Q: What does MACE-MPA-0 (machine-learned potential) give for Ni6As2P (space group P-6)?
A: The energy of formation is -0.31 eV per atom.

Q: What does PBEsol give for SnCs2Br5Cl (space group I4mm)?
A: The energy of formation is -1.44 eV per atom.

Q: What does PBE give for Si2Ge3C3 (space group R3m)?
A: The energy of formation is 0.47 eV per atom.

Q: What does PBEsol+D3(BJ) give for a two-dimensional structure of Bi2TeSSe?
A: The energy of formation is -0.22 eV per atom.

Task: estimate the PBEsol result for intermetallic Co3Cu2 (space group C2/m).
Answer: energy of formation 0.14 eV per atom

Q: What does PBE+D3(BJ) give for a sheet of ScSbSeTe2 (space group R3m) (1 layer)?
A: The energy of formation is -0.67 eV per atom.

Task: estimate the PBE result for MoSiC2 (space group P-4m2).
Answer: energy of formation 0.39 eV per atom

Task: estimate the PET-OMAD-S+D3(BJ) (machine-learned potential) result for W2Mo2Te3SSe4 (space group Pm).
Answer: energy of formation -0.49 eV per atom

Task: estimate the PBEsol result for InGa2PAs2 (space group I-4m2).
Answer: energy of formation -0.27 eV per atom

Q: What does BLYP give for GaIn2B3N3P3 (space group P31m) (remark: doubtful: it includes the strain energy of another functional's geometry)?
A: The energy of formation is -0.17 eV per atom.

Task: estimate the PBE+D3(BJ) result for MgZnGaAl3O8 (space group R3m).
Answer: energy of formation -2.67 eV per atom

Task: estimate the TPSS result for intermetallic Na2MgPb (space group P63/mmc) (remark: doubtful: it includes the strain energy of another functional's geometry).
Answer: energy of formation -0.11 eV per atom

Task: estimate the PBE result for Ni2GeSi (space group Pmc21).
Answer: energy of formation -0.39 eV per atom

Q: What does PBE give for the molybdenum cobalt silicide MoCoSi (space group Pnma)?
A: The energy of formation is -0.49 eV per atom.

Q: What does TPSS give for ZrMn4Al8 (space group I4/mmm) (remark: doubtful: it includes the strain energy of another functional's geometry)?
A: The energy of formation is -0.35 eV per atom.

Task: estimate the PBEsol result for ordered PbS0.8Se0.2 (space group Immm).
Answer: energy of formation -0.56 eV per atom

Task: estimate the PBE result for the cadmium chloride CdCl2 (space group R-3m) (remark: doubtful: it includes the strain energy of another functional's geometry).
Answer: energy of formation -1.13 eV per atom
Measurements on CdCl2 (R-3m) find a formation enthalpy of -391.5 kJ/mol (298 K).

Task: estimate the PET-OMAD-S (machine-learned potential) result for Hf2Ti2CN (space group Pm).
Answer: energy of formation -1.04 eV per atom

Task: estimate the PBE result for intermetallic MoRh (space group P-6m2) (remark: doubtful: it includes the strain energy of another functional's geometry).
Answer: energy of formation -0.08 eV per atom

Task: estimate the SevenNet-0 (machine-learned potential) result for the strontium calcium platinum oxide SrCaPt3O8 (space group R3m).
Answer: energy of formation -1.35 eV per atom

Task: estimate the PBEsol result for ordered In0.4Ga0.4Al0.2P (space group R3m).
Answer: energy of formation -0.33 eV per atom

Q: What does PBE give for La3YO6 (space group R-3)?
A: The energy of formation is -3.50 eV per atom.

Task: estimate the PBE result for the zirconium tungsten nitride ZrWN2 (space group P-6m2) (remark: doubtful: it includes the strain energy of another functional's geometry).
Answer: energy of formation -0.93 eV per atom

Task: estimate the PET-OMat-S (machine-learned potential) result for the indium lead telluride In4PbTe3 (space group I4/mcm).
Answer: energy of formation -0.25 eV per atom